Calculated properties

According to GW (G0W0@r2SCAN), LiScAuIn (space group F-43m) has a calculated minimum direct energy gap of 1.285 eV.

According to PET-OMat-S (machine-learned potential), Cd₃Hg₂Zn₂Te₇ (space group R3m, #160) has a mean atomic volume of 34.6 Å³ per atom.

At the HSE06 hybrid DFT level, Hf2V3Pt (space group R-3m) (+1.5% uniaxial strain along [0001]) shows a calculated energy gap of 0.00 eV.

At the DD-PBE0 level, SnFBr (space group C2/m) (at 8 GPa) shows a calculated minimum direct energy gap of 2.913 eV.